Simulation summary

Q: What does MACE-MPA-0+D3(BJ) (machine-learned potential) give for BiSbIn2O6 [R3]?
A: The heat of formation is -1.60 eV per atom.

Q: What does rVV10 give for trigonal Sn<sub>4</sub>TiS<sub>4</sub>Se<sub>6</sub> [P3m1]?
A: The atomic volume is 24.9 Å³ per atom.

Q: What does HSE give for tetragonal Ti<sub>4</sub>WRu<sub>3</sub> [P4/mmm] (using the Ti<sub>4</sub>WCo<sub>3</sub> cell parameters) (remark: doubtful)?
A: The DOS within ~0.2 eV of E<sub>F</sub> is 0.389 states/eV per atom.

Q: What does r²SCAN give for rhombohedral Bi [R-3m] (-1.6% biaxial strain in the (11-20) plane)?
A: The strain perpendicular to the (11-20) plane is 1.105 %.

Q: What does r²SCAN give for orthorhombic Ga<sub>4</sub>NP<sub>2</sub>As [Pmm2]?
A: The heat of formation is -0.35 eV per atom.

Q: What does GGA-PBEsol give for orthorhombic V<sub>2</sub>W<sub>2</sub>CN<sub>3</sub> [Pmm2]?
A: The DOS within ~0.2 eV of E<sub>F</sub> is 0.291 states/eV per atom, the polycrystalline shear modulus in the Voigt-Reuss-Hill approximation is 246.1 GPa, the isotropic Young's modulus in the Voigt–Reuss–Hill (VRH) scheme is 603.8 GPa, the Poisson's ratio (Voigt–Reuss–Hill average) is 0.227, the polycrystalline P-wave velocity is 7.745 km s⁻¹ and the shear sound speed (polycrystalline) is 4.604 km s⁻¹.

Q: What does GGA-PBEsol give for scheelite-type strontium molybdate?
A: The mean clamped-ion dielectric constant is 3.746, the directionally averaged long-wavelength refractive index is 1.935 and the optical anisotropy Δn (n<sub>e</sub> − n<sub>o</sub>) is 0.008.
As measured, it has a refractive index of 1.91 (at 589 nm).

Q: What does r²SCAN give for monoclinic WRuSiGe<sub>3</sub> [Cm]?
A: The DOS within ~0.2 eV of E<sub>F</sub> is 0.366 states/eV per atom, the direction-averaged Drude plasma frequency is 4.054 eV and the ρ × λ (directional average) is 16.22 10⁻¹⁶ Ω m².

Q: What does PET-MAD-S 1.6 (machine-learned potential) give for tetragonal CaMg<sub>2</sub>H<sub>6</sub> [P4/mmm] (biaxially strained by +2.4% in the (110) plane)?
A: The atomic volume is 12.2 Å³ per atom.

Q: What does HSE give for rhombohedral Zn<sub>2</sub>Mg<sub>2</sub>SeTe<sub>3</sub> [R3m] (+2% [11-20] uniaxial strain)?
A: The length of lattice vector a is 4.362 Å, the unit cell dimension c is 42.78 Å, the theoretical density is 4.471 g cm⁻³, the average distance from each atom to its closest neighbor is 2.633 Å, the min. Se–1NN distance is 2.479 Å and the maximum distance from Se to its first-shell neighbors is 2.641 Å.

Task: estimate the GGA-PBEsol result for orthorhombic Nb (niobium metal) [Fddd].
Answer: DOS within ~0.2 eV of E<sub>F</sub> 1.113 states/eV per atom, mean carrier speed at the Fermi energy 5.499 10⁵ m/s and energy relative to bcc 155.5 meV atom⁻¹

Q: What does HSEsol give for B1 lead sulphide (+1.5% [110] uniaxial strain)?
A: The calculated E<sub>gap</sub> is 0.60 eV.
Experiment gives unstrained PbS (Fm-3m) a band gap of 0.4 eV (bulk).

Q: What does PET-OMAD-S (machine-learned potential) give for Cs2AlCl5 [I4mm] (remark: without LO-TO splitting)?
A: The highest-frequency Γ mode without LO–TO splitting is 438 cm⁻¹.

Task: estimate the GGA-PBEsol result for Sc3S4 [I4/mmm] (+0.8% biaxial strain in the (100) plane).
Answer: room-temperature resistivity 24.2 μΩ·cm

Task: estimate the HSE result for tetragonal Li<sub>4</sub>Hf<sub>2</sub>ZnIn<sub>5</sub> [I4/mmm].
Answer: atomic volume 18.8 Å³ per atom

Q: What does PET-OMAD-S (machine-learned potential) give for monoclinic RbKAuAs [P2<sub>1</sub>/m]?
A: The heat of formation is -0.46 eV per atom.